InGaZnO4 in the amorphous state, Zn atom (bonded to 5 O; 2.78 Å from the defect) at an O vacancy (charge +2; the missing O was bonded to 1 In and 2 Ga; nearest metals Ga at 1.9 Å, Ga at 2.2 Å, In at 2.3 Å, Zn at 2.8 Å and Zn at 2.9 Å); DFT-r2SCAN (remark: not checked against measurements; a learned potential made the glass; without the cell's charged background, about 0.2 eV higher per unit of positive charge; with the core hole its sign may differ); initial-state contribution to the Zn 1s binding energy shift from the average over Zn atoms in the defect-free film -0.42 eV; Zn 1s BE shift (initial state only, same atom, defective minus pristine) -0.26 eV